Calculated properties

According to MGGAC, an As dopant on a S site (As_{S}) (site 3 of 4) in S8Sn3Ta [C2/m] (1 of 24 replaced) has a density of electronic states g(E) within roughly 0.4 eV on either side of the Fermi level of 0.159 states/eV per atom.
According to r2SCAN+SOC, a neutral Al vacancy defect (Vac_{Al}) (next to 9 Al and 3 Cu) in Al10CuMo [P-1] (36-site supercell) has a density of electronic states g(E) within roughly 0.4 eV on either side of the Fermi level of 0.453 states/eV per atom.